Simulation summary

With r²SCAN, we obtain for AcGe [No. 63] a crystal density of 8.22 g/cc, an atomisation energy per atom of 4.50 eV atom⁻¹ and a density of states at the Fermi level of 0.544 per eV per atom. Calculations on Ti₂S₃ [No. 194] with r²SCAN yield a bulk elastic modulus of 33 GPa. With r²SCAN+rVV10, we obtain for the (110) surface of SrSn2Bi [P4/mmm] a specific surface energy of 0.6 J/m2. Experimentally, LiH2PO4 (Pna21) has a formation enthalpy of -1586.6 kJ/mol (298 K). Calculations on LiH₂PO₄ [No. 5] with r²SCAN+D4 yield a formation energy per atom of -2.0 eV atom⁻¹. Calculations on Li₂PtSb [No. 216] with r²SCAN+rVV10 yield a volume per atom of 16 Å³ per atom. Calculations on InGa₃Sb₃As [No. 160] with r²SCAN+rVV10 yield a crystal density of 5.59 g/cc, a ΔE vs. competing phases of 15 meV/atom and an atomisation energy per atom of 3.15 eV atom⁻¹. Calculations on Na₂TlInSeS₃ [No. 160] with r²SCAN yield a bulk elastic modulus of 47 GPa. With r²SCAN, harmonic, we obtain for Sc5Pt26Te10 [I4] a minimum optical phonon frequency at q = 0 (r2SCAN, imaginary given as negative) of 46 1/cm, a highest optical phonon frequency at the Gamma point calculated with r2SCAN without LO/TO splitting of 255 1/cm, a lowest wavenumber of the cell-doubling phonons calculated with r2SCAN (negative if imaginary) of 14 1/cm, a largest imaginary phonon frequency (r2SCAN, given as negative, 0 if none) of 0 1/cm, a max. phonon freq. (r2SCAN) of 263 1/cm and a ⟨ωph⟩ (r2SCAN) of 133 1/cm. Calculations on YCuSeS [Pnma] with r²SCAN yield a formation energy per atom of -1.5 eV atom⁻¹. Calculations on Cs4Mg3As2S2 [Cccm] with HSE06+D3 yield a formation energy per atom of -1.1 eV atom⁻¹. With optB88-vdW, we obtain for LiAgVO₃(OH) [No. 4] a formation energy per atom of -1.8 eV atom⁻¹. Calculations on Pd2PTe3 [P-3m1] with r²SCAN yield a G of 16 GPa and a Young's modulus (Y) of 43 GPa. With r²SCAN+rVV10, we obtain for the (111) surface of CaIr2B2 [Fddd] a work function φ of 3.5 eV. With r²SCAN, we obtain for YCo₂P₂ [No. 139] a crystal density of 6.49 g/cc, a ΔE vs. competing phases of -2 meV/atom, an atomisation energy per atom of 5.10 eV atom⁻¹ and a density of states at the Fermi level of 0.29 per eV per atom. Calculations on InGaS₂ [No. 15] with r²SCAN+rVV10 yield a crystal density of 4.20 g/cc, a ΔE vs. competing phases of 83 meV/atom and an atomisation energy per atom of 3.62 eV atom⁻¹. With RPA, on RPBE's structures, we obtain for Ir₂GaAl(111) [No. 123] (sites: 2) a RPA adsorption energy of CO of -1.61 eV. With r²SCAN, we obtain for La3MnAlS7 [P63] a maximum atomic magnetic moment μ_max of 4.24 μ_B, a saturation magnetization of 0.00 T and a lowest energy among non-FM spin configurations, referenced to FM of -96 meV per magnetic atom. With r²SCAN, we obtain for Co₃RuAl₄ [No. 229] a signed spin polarisation of the current (majority +, minority −) of 0.00 %, a smallest principal plasma frequency of 4.64 eV, a maximum directional plasma frequency ωp,max of 4.64 eV, a ρ × λ of 15.9 10⁻¹⁶ Ω m², a ρλ along the best axis of 15.9 10⁻¹⁶ Ω m² and a highest ρλ among the transport axes of 15.9 10⁻¹⁶ Ω m². Calculations on SrCu₂Al₂ [No. 139] with r²SCAN yield a G of 36.3 GPa and a Young's modulus (Y) of 91.9 GPa. Calculations on Mn₃In₃SnSbO₁₂ [No. 146] with r²SCAN+U yield a magnetic moment per atom of 0.0 μB/atom. With r²SCAN, we obtain for Li₂Sr₂Mg₂SiTe₃ [No. 164] an optical dielectric constant calculated with r2SCAN of 7.06. With r²SCAN, we obtain for an interstitial H atom (Hᵢ) in Ag₄In₃ [No. 139] a binding energy of an extra hydrogen atom to the host lattice of -0.61 eV, a volume occupied by a single inserted H atom of 10.2 Å3 and a H-induced change in net cell magnetic moment (one atom added) of 0.00 μ_B. With r²SCAN, we obtain for Ir₂Cu₂Au₂Be₂Al [No. 139] a magnetic moment per atom of 0.0 μB/atom. Calculations on Sc2V4O9 [P-3c1] with HSE06 yield a formation energy per atom of -3.1 eV atom⁻¹. With r²SCAN+U, we obtain for RbLa₇Cu₁₆O₃₂ [No. 3] (remark: the magnetic order is undecided) a maximum atomic magnetic moment μ_max of 0.62 μ_B, a saturation magnetization of 0.10 T and a lowest energy among non-FM spin configurations, referenced to FM of 1 meV per magnetic atom. With r²SCAN, we obtain for CoNi₂(013) [No. 71] a work function φ of 4.9 eV. Calculations on the (001) surface of Hg2Zn2Se3S [Pc] with r²SCAN+rVV10 yield a specific surface energy of 0.4 J/m2. With r²SCAN+rVV10, we obtain for K2Hg [P63/mmc] a crystal density of 3.10 g/cc, a ΔE vs. competing phases of 112 meV/atom, an atomisation energy per atom of 0.91 eV atom⁻¹ and a density of states at the Fermi level of 0.57 per eV per atom. Calculations on CaW₆O₁₂ [No. 148] with HSE06 yield a theoretical VBM–CBM gap of 2.2 eV. With HSE06, we obtain for Ca₇SnNb₈F₄₈ [No. 8] a theoretical VBM–CBM gap of 2.0 eV. Calculations on Zr₄Pb₃C₃ [No. 166] with r²SCAN yield a formation energy per atom of -0.7 eV atom⁻¹. With r²SCAN+U+rVV10, we obtain for Co₈AlTi₃TcSi₁₆O₅₁ [No. 1] a formation energy per atom of -2.6 eV atom⁻¹.